compound, space group, system, method, remark, result
"calcium- and hafnium-codoped wurtzite Al0.75Sc0.25N, with 8.33% and 8.33% of cation sites occupied, respectively", -, "cell and ions relaxed to zero stress, single Al28Sc12Hf4Ca4N48 SQS cell", DFT (LDA), the same calculation in r2SCAN+rVV10 missed its lab check, "basal-plane high-frequency permittivity ε∞,11, 3 ∥ c 5.57; ε∞,∥ 5.90"
Lu-Ru compound LuRu, #221, r2SCAN-optimized geometry, DFT-HSE06, -, mean Fermi velocity vF 9.72 ×10⁵ m/s
α-cristobalite SiO2(101) with 4.9 Si-CH3 per nm², -, "band of the rock of CH3 bonded to Si (mixed with the motion of the slab's own bonds; 16 modes per cell), A_cell = 1.6 nm²", r2SCAN+rVV10, "such values missed their lab check in r2SCAN+rVV10; less sure, as it couples to atoms that were held", intensity-weighted band center in the harmonic approximation 801 1/cm; ω_harm (D in place of H) 708 1/cm
gaseous SeH(OMe), -, name: hydrido(methoxo)selenium, ωB97M-V//ωB97X-D3(BJ), not checked against measurements, vertical ionization potential 9.22 eV; adiabatic IE 8.68 eV; adiabatic electron affinity Eea 0.54 eV
Ge (Fd-3m) with Sb on 1.85% of the Ge sites (8.1×10²⁰ cm⁻³), -, "periodic array of neutral dopants, at the undoped r2SCAN lattice, conduction band edge taken at L", DFT-r2SCAN, the same calculation in HSE06 missed its lab check, relative change in optical effective mass due to spin-orbit coupling for the undoped host with rigid bands at the same electron density 0.0 %
regular C-C bond near the interface of SiO2 with the (0001) and (000-1) faces of 4H-SiC (model 4), -, "1.1 Å into the 4H-SiC from interface 1, the Si face, (0001), of 4H-SiC against SiO2, total charge 0, reaction: C-C + HCl → C-Cl + H-C", r2SCAN + transition-state theory with a kT/h prefactor, one path at one site in one model; not checked against measurements, "common logarithm of the forward rate coefficient in s⁻¹, with zero-point correction, at 125 °C -43.9; common logarithm of the forward rate coefficient in s⁻¹, with zero-point correction, at 400 °C -20.4"
"amorphous multicomponent oxide with In, Ga and Zn cations in a mole ratio of 4:2:3", -, "O atom (neighbours Ga at 1.83 Å (which has 4 O), In at 2.19 Å (6 O), In at 2.24 Å (6 O), Zn at 2.33 Å (5 O)), melt-quench model no. 3, without defects", LAK ΔSCF on r2SCAN geometries, not checked against measurements; a learned potential made the glass, O 1s core-level binding energy shift relative to the O average in the defect-free film 0.08 eV
an O vacancy with added F near the interface of amorphous Al2O3 on amorphous InGaZnO4, -, 1.2 Å into the amorphous Al2O3 from interface 1, DFT-r2SCAN, one site in one model; includes a wider rearrangement of the stack; a lower structure may be missing; not checked against measurements, "binding energy Eb referenced to an isolated F atom, positive for a bound state, for the Fermi level at the valence band maximum of amorphous InGaZnO4 3.04 eV; energy required to remove the F atom to a free atom, with the Fermi level at midgap of amorphous InGaZnO4 3.80 eV; binding energy Eb referenced to an isolated F atom, positive for a bound state, for the Fermi level at the conduction band minimum of amorphous InGaZnO4 4.55 eV"